- rutile O₂Sn (space group No. 136), substitutional antimony on the tin site, charge state +1, free-carrier scattering neglected, defect concentration 1 × 10²⁰ cm⁻³, directionally averaged: HSE06 (partly with r2SCAN force constants) + T-matrix and Boltzmann transport (remark: the same calculation in r2SCAN missed its lab check on dopants that give free carriers) phonon thermal conductivity at 300 K with the defect's mass mismatch but unchanged force constants 47.7 W m-1 K-1
- cubic C (space group No. 227), aluminum interstitial defect, charge state +2, 1 unpaired electron, free-carrier scattering neglected: r2SCAN + T-matrix and Boltzmann transport (remark: this method missed its lab check on dopants that give free carriers; leaves out scattering by the defect's spin or reorientation) κL at 300 K with 1 × 10¹⁷ defects/cm³ 2320 W m-1 K-1, lattice thermal conductivity (LTC) with 1 × 10^18 defects/cm^3 at T = 300 K 2150 W m-1 K-1, lattice heat conductivity for 1 × 10¹⁹ defects per cubic centimeter at 300 K 1380 W m-1 K-1, κph (T = 300 K, N_def = 1 × 10²⁰ cm⁻³) 561 W m-1 K-1
- 4H-SiC (space group P63mc), Co on Si's site, 4H polytype, hexagonal (h) Si site, charge +1, no free-carrier scattering, 1e20 defects/cm³, averaged over directions: HSE06 (partly with r2SCAN force constants) + T-matrix and Boltzmann transport (remark: the same calculation in r2SCAN missed its lab check on dopants that give free carriers; from a small supercell, whose images affect the defect strongly) phonon thermal conductivity at 300 K with the defect's mass mismatch but unchanged force constants 290 W m-1 K-1
- AlAs, substitutional germanium on the aluminum site, N_defect = 1e20 cm^-3, charge state +1, free-carrier scattering omitted: PBEsol (partly with r2SCAN force constants) + T-matrix and Boltzmann transport (remark: the same calculation in r2SCAN missed its lab check on dopants that give free carriers; the defect's scattering is probably a little low) lattice thermal conductivity κL at 300 K for a boundary mean free path of 20 nm 7.23 W m-1 K-1, lattice thermal conductivity κL at 300 K for a boundary mean free path of 100 nm 16.8 W m-1 K-1, lattice thermal conductivity κL at 300 K for a boundary mean free path of 1000 nm 33.1 W m-1 K-1
- AlN, substitutional gold on the aluminum site, q = +1, S = 3/2, without phonon–carrier scattering, n_def = 1×10²⁰ cm⁻³: r2SCAN + T-matrix and Boltzmann transport (remark: this method missed its lab check on dopants that give free carriers; the defect's scattering is probably a little low; leaves out scattering by the defect's spin or reorientation) phonon thermal conductivity normal to the c-axis at 300 K 112 W m-1 K-1, κL ∥ c at 300 K 121 W m-1 K-1
- monoclinic HfO2 (space group P21/c), Be on Hf's site, charge -2, Be relaxed off the site, like an interstitial beside a vacancy, no free-carrier scattering, 1e20 defects/cm³, axes a < b < c: PBEsol (partly with r2SCAN force constants) + T-matrix and Boltzmann transport (remark: the same calculation in r2SCAN missed its lab check on dopants that give free carriers; the defect's scattering is probably a little low; the host's anharmonic force constants fit less well than usual) κL along a at 300 K 9.76 W m-1 K-1, b-axis lattice thermal conductivity κ_lat at 300 K 11.0 W m-1 K-1, lattice contribution to the thermal conductivity normal to both the a and b axes at 300 K 8.60 W m-1 K-1
- MgO, substitutional aluminum on the magnesium site, q = +1, no scattering by free electrons or holes: HSE06 (partly with r2SCAN force constants) + T-matrix and Boltzmann transport (remark: the same calculation in r2SCAN missed its lab check on dopants that give free carriers; the defect's scattering is probably a little low) κL at 300 K with 1 × 10¹⁷ defects/cm³ 54.9 W m-1 K-1, lattice thermal conductivity (LTC) with 1 × 10^18 defects/cm^3 at T = 300 K 54.8 W m-1 K-1, lattice heat conductivity for 1 × 10¹⁹ defects per cubic centimeter at 300 K 54.3 W m-1 K-1, κph (T = 300 K, N_def = 1 × 10²⁰ cm⁻³) 50.3 W m-1 K-1, κ_lat(300 K) at a defect concentration of 1×10²¹ cm⁻³ 35.5 W m-1 K-1
- AsGa, iron interstitial defect, q = +1, S = 3/2, without phonon–carrier scattering, n_def = 1×10²⁰ cm⁻³: PBEsol (partly with r2SCAN force constants) + T-matrix and Boltzmann transport (remark: the same calculation in r2SCAN missed its lab check on dopants that give free carriers; the defect's scattering is probably a little low; leaves out scattering by the defect's spin or reorientation; rough, as an atom is too loosely held to be harmonic; sensitive to a small gap between the defect's levels) κ_lat at 300 K with defect-induced IFC changes alone (defect mass set to zero) 17.4 W m-1 K-1
- beta-Ga₂O₃, substitutional zinc on the gallium site, tetrahedral Ga site, q = -1, free-carrier scattering neglected, defect concentration 1 × 10²⁰ cm⁻³, lattice parameters b < c < a: HSE06 (partly with r2SCAN force constants) + T-matrix and Boltzmann transport (remark: the same calculation in r2SCAN missed its lab check on dopants that give free carriers; the defect's scattering is probably a little low) κL along a at 300 K 11.8 W m-1 K-1, b-axis lattice thermal conductivity κ_lat at 300 K 18.8 W m-1 K-1, lattice contribution to the thermal conductivity normal to both the a and b axes at 300 K 15.8 W m-1 K-1
- beta-N₄Si₃ (space group No. 176), substitutional tin on the silicon site, charge state -2, off-site Sn (interstitial–vacancy-like), free-carrier scattering neglected, defect concentration 1×10²⁰ cm⁻³, directionally averaged: PBEsol (partly with r2SCAN force constants) + T-matrix and Boltzmann transport (remark: the same calculation in r2SCAN missed its lab check on dopants that give free carriers; this method makes the pure crystal's conductivity far too high) phonon thermal conductivity at 300 K with the defect's mass mismatch but unchanged force constants 73.0 W m-1 K-1
- InP, substitutional gallium on the indium site, charge state q = 0: r2SCAN + T-matrix and Boltzmann transport (remark: this method missed its lab check) κL at 300 K with 1 × 10¹⁷ defects/cm³ 64.2 W m-1 K-1, lattice thermal conductivity (LTC) with 1 × 10^18 defects/cm^3 at T = 300 K 63.6 W m-1 K-1, lattice heat conductivity for 1 × 10¹⁹ defects per cubic centimeter at 300 K 59.0 W m-1 K-1, κph (T = 300 K, N_def = 1 × 10²⁰ cm⁻³) 39.5 W m-1 K-1, κ_lat(300 K) at a defect concentration of 1×10²¹ cm⁻³ 17.5 W m-1 K-1
- zinc blende Ge₀.₅Si₀.₅ (space group No. 216), substitutional iron on the germanium site, modeled as ordered, spin-1/2 defects of charge -1 at 1 × 10²⁶ m⁻³, scattering by free carriers omitted: PBEsol (partly with r2SCAN force constants) + T-matrix and Boltzmann transport (remark: the same calculation in r2SCAN missed its lab check on dopants that give free carriers; leaves out scattering by the defect's spin or reorientation; rough, as its electronic state depends on the k-points; the real, disordered material conducts heat much less well) lattice thermal conductivity κL at 300 K for a boundary mean free path of 20 nm 7.23 W m-1 K-1, lattice thermal conductivity κL at 300 K for a boundary mean free path of 100 nm 14.0 W m-1 K-1, lattice thermal conductivity κL at 300 K for a boundary mean free path of 1000 nm 20.9 W m-1 K-1
- GaN, substitutional mercury on the gallium site, charge state -1, free-carrier scattering neglected, defect concentration 1 × 10²⁰ cm⁻³, directionally averaged: r2SCAN + T-matrix and Boltzmann transport (remark: this method missed its lab check on dopants that give free carriers) phonon thermal conductivity at 300 K with the defect's mass mismatch but unchanged force constants 108 W m-1 K-1
- ZnInGaO4 (space group R3m), Ta on In's site, ordered model, charge +2, no free-carrier scattering, averaged over directions: HSE06 (partly with r2SCAN force constants) + T-matrix and Boltzmann transport (remark: the same calculation in r2SCAN missed its lab check on dopants that give free carriers; the defect's scattering is probably a little low; the real, disordered material conducts heat much less well) κL at 300 K with 1 × 10¹⁷ defects/cm³ 25.4 W m-1 K-1, lattice thermal conductivity (LTC) with 1 × 10^18 defects/cm^3 at T = 300 K 25.3 W m-1 K-1, lattice heat conductivity for 1 × 10¹⁹ defects per cubic centimeter at 300 K 24.4 W m-1 K-1, κph (T = 300 K, N_def = 1 × 10²⁰ cm⁻³) 20.2 W m-1 K-1, κ_lat(300 K) at a defect concentration of 1×10²¹ cm⁻³ 12.2 W m-1 K-1
- AsIn, copper interstitial defect, N_defect = 1e20 cm^-3, charge state +1, free-carrier scattering omitted: r2SCAN + T-matrix and Boltzmann transport (remark: this method missed its lab check on dopants that give free carriers; the defect's scattering is probably a little low; the host's gap nearly or wholly closes in this functional) κ_lat at 300 K with defect-induced IFC changes alone (defect mass set to zero) 17.4 W m-1 K-1
- α-Al₂O₃ (space group No. 167), substitutional arsenic on the aluminum site, q = -2, As relaxed off-site, no electron–phonon scattering, defect density 1e20 cm⁻³, isotropic average: HSE06 (partly with r2SCAN force constants) + T-matrix and Boltzmann transport (remark: the same calculation in r2SCAN missed its lab check on dopants that give free carriers; the defect's scattering is probably a little low) LTC at 300 K with the defect modelled solely by changes in interatomic force constants 26.1 W m-1 K-1
- GaP, substitutional boron on the phosphorus site, N_defect = 1e20 cm^-3, charge state -2, free-carrier scattering omitted: PBEsol (partly with r2SCAN force constants) + T-matrix and Boltzmann transport (remark: the same calculation in r2SCAN missed its lab check on dopants that give free carriers; the defect's scattering is probably a little low) lattice thermal conductivity κL at 300 K for a boundary mean free path of 20 nm 7.04 W m-1 K-1, lattice thermal conductivity κL at 300 K for a boundary mean free path of 100 nm 17.2 W m-1 K-1, lattice thermal conductivity κL at 300 K for a boundary mean free path of 1000 nm 41.8 W m-1 K-1
- OZn, substitutional niobium on the zinc site, charge state +3, free-carrier scattering neglected, defect concentration 1 × 10²⁰ cm⁻³, directionally averaged: r2SCAN + T-matrix and Boltzmann transport (remark: this method missed its lab check on dopants that give free carriers; the defect's scattering is probably a little low; the change in the bonds probably reaches beyond the atoms calculated) lattice thermal conductivity κL at 300 K for a boundary mean free path of 20 nm 7.63 W m-1 K-1, lattice thermal conductivity κL at 300 K for a boundary mean free path of 100 nm 12.1 W m-1 K-1, lattice thermal conductivity κL at 300 K for a boundary mean free path of 1000 nm 17.5 W m-1 K-1
- Ge, zinc on a lattice site, N_defect = 1e20 cm^-3, charge state -2, free-carrier scattering omitted: r2SCAN + T-matrix and Boltzmann transport (remark: this method missed its lab check on dopants that give free carriers) lattice thermal conductivity κL at 300 K for a boundary mean free path of 20 nm 7.51 W m-1 K-1, lattice thermal conductivity κL at 300 K for a boundary mean free path of 100 nm 15.5 W m-1 K-1, lattice thermal conductivity κL at 300 K for a boundary mean free path of 1000 nm 27.5 W m-1 K-1
- baddeleyite (O₂Zr), substitutional fluorine on the oxygen site, O_3c site, defect charge +1, N_def = 1×10²⁰ cm⁻³, scattering by carriers omitted, directional average: r2SCAN + T-matrix and Boltzmann transport (remark: this method missed its lab check on dopants that give free carriers; the host's anharmonic force constants fit less well than usual) phonon thermal conductivity at 300 K with the defect's mass mismatch but unchanged force constants 10.8 W m-1 K-1
- zinc-blende BP (space group F-43m), W on B's site, charge -1, no free-carrier scattering: r2SCAN + T-matrix and Boltzmann transport (remark: this method missed its lab check on dopants that give free carriers; rough, as it's largely extrapolated to long waves) κ_lat(300 K) at a defect concentration of 1×10²¹ cm⁻³ 27.9 W m-1 K-1
- Si, copper interstitial defect, q = +1, no scattering by free electrons or holes: PBEsol (partly with r2SCAN force constants) + T-matrix and Boltzmann transport (remark: the same calculation in r2SCAN missed its lab check on dopants that give free carriers) κL at 300 K with 1 × 10¹⁷ defects/cm³ 130 W m-1 K-1, lattice thermal conductivity (LTC) with 1 × 10^18 defects/cm^3 at T = 300 K 125 W m-1 K-1, lattice heat conductivity for 1 × 10¹⁹ defects per cubic centimeter at 300 K 108 W m-1 K-1, κph (T = 300 K, N_def = 1 × 10²⁰ cm⁻³) 66.1 W m-1 K-1, κ_lat(300 K) at a defect concentration of 1×10²¹ cm⁻³ 25.5 W m-1 K-1
- GaSb: HSE06 (partly with r2SCAN force constants) + Boltzmann transport (3- and 4-phonon scattering) (remark: only informally compared with measurements) lattice thermal conductivity κ_pure at 300 K (no phonon-isotope scattering) 42.0 W m-1 K-1
- AlSb, substitutional phosphorus on the aluminum site, with 1 × 10²⁰ cm⁻³ of charge-neutral defects: r2SCAN + T-matrix and Boltzmann transport (remark: this method missed its lab check) lattice thermal conductivity κL at 300 K for a boundary mean free path of 20 nm 4.34 W m-1 K-1, lattice thermal conductivity κL at 300 K for a boundary mean free path of 100 nm 8.35 W m-1 K-1, lattice thermal conductivity κL at 300 K for a boundary mean free path of 1000 nm 13.3 W m-1 K-1